DFT results

When YAsSe₄ [P1̄] is calculated with r²SCAN+rVV10, the mean Bader basin volume (Y) is 15.5 Å³, the mean Bader basin volume (As) is 17.3 Å³ and the mean Bader basin volume (Se) is 33.1 Å³.
We ran DFT (r2SCAN) on La₂TiIr₄Ga₃ [P4̄m2] and found that its mean Bader basin volume (La) is 20.7 Å³, its mean Bader basin volume (Ti) is 11.1 Å³, its mean Bader basin volume (Ir) is 24.3 Å³ and its mean Bader basin volume (Ga) is 13.8 Å³.